Formula	Symmetry	Case	Method	Remark	Result
hexagonal GaN	-	N-S pair (N_i–S_N)	DFT-HSE06	-	(+1/0) thermodynamic transition level above the valence band edge 1.10 eV; donor ionization energy (+1/0) 2.10 eV
tetragonal scheelite LuNbO4	-	small electron polaron	DFT-r2SCAN	-	energy gain of the trapped state over the delocalized state 0.67 eV; level position below the CBM 1.54 eV; lattice distortion energy 0.87 eV; barrier height for site-to-site hopping 0.25 eV
W2C	P-31m	W migration by the vacancy mechanism, path: the easiest that leads in all three directions	r2SCAN on a learned potential's paths	-	3D migration barrier 3.18 eV
zircon-type CrO4Y	-	(101) surface plane, terminated by Y over 2 O	DFT-r2SCAN	-	surface energy σ 1.02 J m-2
LiN3	C2/m	O on N's site, site 4i at 0.38 0 0.26	r2SCAN with HSE06 band edges	-	N_unpaired (q = +1) 0.00; N_unpaired (q = 0) 1; N_unpaired (q = -1) 0.00; N_unpaired (q = -2) 1
diamond cubic Si	-	vacancy-Ga pair (v_Si–Ga_Si)	DFT-HSE06	-	(+1/0) thermodynamic transition level above the valence band edge 0.25 eV; donor ionization energy (+1/0) 0.89 eV; acceptor ionization energy (0/-1) 0.64 eV; (0/-1) thermodynamic transition level below the conduction band edge 0.50 eV
Mo2O6W	No. 136	-	r2SCAN+U	-	V/N 11.9 A^3/atom
MgZn3S4	P-43m	neutral S vacancy, S-rich	DFT-r2SCAN	-	E_f 4.15 eV
La2S5Sn	No. 55	(100) surface plane, terminated by S over S and La	DFT-r2SCAN	-	isotropic part of the surface stress tensor (positive for tension) 0.6 N/m
Ge4Lu6O17	No. 13	(10-1) surface plane, terminated by O (out of LuO3) over O, Ge, Lu, 2 O, LuO2 (out of LuO3) and LuO, from the bulk band edges	DFT-HSE06	-	IP 8.08 eV
BeO6P2	No. 20	(110) surface plane, terminated by O over O, P, O and BePO	DFT-r2SCAN	-	surface energy σ 0.68 J m-2
α-Al2O3	No. 167	F-Cl pair (F_O–Cl_O)	PBE0	the host may rearrange around Cl_O(-1)	E_b (positive means attraction) for (Cl_O-F_O)′′ formed from Cl_O′ + F_O′ 1.65 eV
BiHP4O12	P-1	(010) surface, ending in H (out of HO) over O, O, P, O (out of HO) and PO, from the bulk band edges	DFT-r2SCAN	-	IP 8.38 eV
zinc-blende InP	No. 216	Sn-C pair (Sn_In–C_P)	DFT-HSE06	-	E_b (positive means attraction) for (C_P-Sn_In)^{×} formed from C_P′ + Sn_In^{•} 0.47 eV
ZnSnP14	Pnma	P vacancy, site 8d at 0.14 0.05 0.12	r2SCAN with HSE06 band edges	further charges may be stable	zero-phonon line for electron capture in charge state 0 1.25 eV; Franck-Condon shift d_FC for capture of an electron by a center of charge 0 1.05 eV
In2S3	I41/amd	(112) surface, ending in half a plane of InS2 over InS2 and S, from the bulk band edges	DFT-r2SCAN	-	EA 5.18 eV